{"formula": "hexagonal CoNiAs", "sg": "P-62m, No. 189", "xc": "PET-OMat-S (machine-learned potential)", "volume [Å³ per atom]": 12.2}
{"formula": "orthorhombic Ga3AlP3Sb", "sg": "Amm2, No. 38", "xc": "DFT (PBEsol)", "volume [Å³ per atom]": 22.1}